crystal & space group & case & theory & remark & result \\
\hline
Sn6Ge9Si & Cm & neutral Ge interstitial, 32-atom cell & DFT (PBEsol) & doubtful: it relaxed to a cell whose proportions differ from the given one's by over 8% & DOS within ~0.4 eV of E$_{F}$ 0.286 states/eV per atom \\
titanium manganese selenide Ti$_{4}$MnSe$_{8}$ & I$\bar{4}$m2, tetragonal & - & DFT (PBEsol) & - & DOS within ~0.4 eV of E$_{F}$ 0.645 states/eV per atom; spin polarization around the Fermi energy 27.54 %; maximum spin magnetic moment on a single atom 3.928 μB \\